Simulation summary

| Crystal | Space group | System | Theory | Remark | Result |
|---|---|---|---|---|---|
| Na3In2CoO6 | C2/m | - | DFT (r2SCAN) | doubtful | hole conductivity effective mass (directional harmonic mean) 4.142 mₑ |
| Mg2ZnO3 | P-3m1 | (11-20) plane strained biaxially by +1% | DFT-PBEsol | - | hole conductivity effective mass (directional harmonic mean) 1.058 mₑ; E(ε) − E(0) 1.908 meV per atom; mean biaxial stress (tension positive) 3.475 GPa |
| ordered In2Te2.5S0.5 | Cm | - | mBJ | doubtful | hole conductivity effective mass (directional harmonic mean) 0.988 mₑ |
| ordered InGa0.5Al0.5O3 | Cm | - | DFT-PBEsol | doubtful: two programs disagree under PBEsol | hole conductivity effective mass (directional harmonic mean) 2.619 mₑ |
| Mg2ZrSnO6 | P4/mmm | - | LDA (VWN) | doubtful | hole conductivity effective mass (directional harmonic mean) 1.416 mₑ |
| LaAlO3 | P21/m | - | PW91 | - | hole conductivity effective mass (directional harmonic mean) 1.278 mₑ |
| ScB2N3 | Amm2 | - | rev-vdW-DF2 | - | hole conductivity effective mass (directional harmonic mean) 0.900 mₑ |
| ordered Si0.5Ge2.5N4 | Pm | (001) plane strained biaxially by -1.5% | PBEsol+D3(BJ) | doubtful | hole conductivity effective mass (directional harmonic mean) 4.688 mₑ |
| ordered In0.75Ga0.25Se0.5S0.5 | P3m1 | - | PBE+D3(BJ) | - | hole conductivity effective mass (directional harmonic mean) 0.211 mₑ |
| SnGe2N4 | Pm | - | DFT-PBE | doubtful | hole conductivity effective mass (directional harmonic mean) 2.037 mₑ |
| defect chalcopyrite ZnGa2S4 | - | - | AM05 | - | hole conductivity effective mass (directional harmonic mean) 0.460 mₑ |
| orthorhombic SiSe2 | - | (001) plane strained biaxially by -0.75% | r2SCAN+rVV10 | - | hole conductivity effective mass (directional harmonic mean) 1.229 mₑ; E(ε) − E(0) 0.433 meV per atom; mean biaxial stress (tension positive) -0.210 GPa |
| ordered ScIn0.5Ga0.5O3 | Cm | - | DFT-PBEsol | doubtful | hole conductivity effective mass (directional harmonic mean) 1.394 mₑ |
| TaVO5 | P21/m | pressure: 1.5 GPa | DFT (r2SCAN) | - | hole conductivity effective mass (directional harmonic mean) 2.439 mₑ |
| Ge3Hf3N8 | P-6 | (0001) biaxial strain, ε_∥ = -3%, ε_⊥ = 0 | TPSS | - | hole conductivity effective mass (directional harmonic mean) 1.368 mₑ |
| TiSi2C3 | P3m1 | - | DFT-PBE | doubtful | hole conductivity effective mass (directional harmonic mean) 0.792 mₑ |
| ScHf2TaO8 | I-4 | +1% biaxial strain in the (001) plane | rSCAN | doubtful | hole conductivity effective mass (directional harmonic mean) 1.824 mₑ |
| ordered Sr0.5Ba0.5TiO3 | P4/mmm | - | PBEsol+U | doubtful | hole conductivity effective mass (directional harmonic mean) 1.119 mₑ |
| ordered Ga1.5Al0.5O3 | Cm | ε_[100] = +2.4%, uniaxial | DFT-PBE | doubtful | hole conductivity effective mass (directional harmonic mean) 3.401 mₑ |
| β-NaS | - | (0001) biaxial strain, ε_∥ = +3%, ε_⊥ = 0 | DFT-PBEsol | doubtful | hole conductivity effective mass (directional harmonic mean) 0.949 mₑ |
| Sr2PdTeO6 | I4/m | - | WC | - | hole conductivity effective mass (directional harmonic mean) 1.258 mₑ |
| ScSbSe2Te | R3m | ε_[1-100] = +2.25%, uniaxial | PBE+D3(BJ) | - | hole conductivity effective mass (directional harmonic mean) 0.465 mₑ; E(ε) − E(0) 2.671 meV per atom; applied uniaxial stress (σ > 0 for tension) 1.467 GPa |
| Ga3YN4 | Amm2 | - | revTPSS | - | hole conductivity effective mass (directional harmonic mean) 1.333 mₑ |
| ordered In0.2Al0.8P | R3m | ε_[0001] = +1%, uniaxial | DFT-PBEsol | - | hole conductivity effective mass (directional harmonic mean) 0.359 mₑ; E(ε) − E(0) 0.902 meV per atom; applied uniaxial stress (σ > 0 for tension) 1.375 GPa |
| MgSn3O4 | P4mm | - | DFT (r2SCAN) | doubtful | hole conductivity effective mass (directional harmonic mean) 0.909 mₑ |
| TiGeSi2N4O2 | P1 | - | GLLB-SC | - | hole conductivity effective mass (directional harmonic mean) 3.421 mₑ |
| ScY2Al2N5 | R3m | - | DFT-PBE | - | hole conductivity effective mass (directional harmonic mean) 2.489 mₑ |
| SrPbTi2O6 | P4/mmm | - | revTPSS | doubtful | hole conductivity effective mass (directional harmonic mean) 1.398 mₑ |
| Cs2HgS2 | Pbam | - | DFT-PBE | - | hole conductivity effective mass (directional harmonic mean) 3.109 mₑ |
| SnGe4Si7 | Cm | +2.25% uniaxial strain along [010], other dimensions held | DFT (LDA) | - | hole conductivity effective mass (directional harmonic mean) 0.149 mₑ |
| cubic Rb2Se | - | - | DFT (LDA) | doubtful | hole conductivity effective mass (directional harmonic mean) 2.246 mₑ |
| PbMgSeTe | P3m1 | at 1.5 GPa | DFT (LDA) | - | hole conductivity effective mass (directional harmonic mean) 0.359 mₑ |